First-principles data

- an extra S atom in amorphous Ti35Al15N50, mean over cells: DFT (r2SCAN) (remark: not checked against measurements; a site's energy may be too low, if the glass itself settled; the glass itself settled at a saddle, which makes this unsure; a most stable site has a host atom moved to another place, and a lower one may have been missed; an unconverged hop may be higher; the glass itself settled at a site, which makes this unsure; one hop may have a higher saddle; a learned potential made the glass) quantum zero-point correction to the diffusion activation energy -0.01 eV
- excess helium atom in a-Ti$_{37}$Al$_{27}$C$_{36}$, mean of the per-cell values: DFT (r2SCAN) (remark: not checked against measurements; a site's energy may be too low, if the glass itself settled; a cell of the glass isn't fully settled; the settled glass's own saddles weren't calculated, which makes the barrier unsure; a most stable site has a host atom moved to another place, and a lower one may have been missed; a learned potential made the glass) quantum zero-point correction to the diffusion activation energy -0.01 eV